Computed values

Q: What does r2SCAN+rVV10 give for a surface Si atom (bonded to 3 Si, and to C of the adsorbate; 1.9 Å below the adsorbate-free surface's top heavy atom) beside reacted C2H2 (turned into C2H2Cl (with Cl from the slab, on Si)) on Si(100)-(2×1):Cl with Cl–Si–Si–Cl dimers (coverage 0.85 per nm²) (remark: other products may be lower)?
A: The shortest Si–Si bond is 2.36 Å, the longest Si-Si bond distance is 2.42 Å and the length of the Si-C bond to the adsorbed species is 1.85 Å.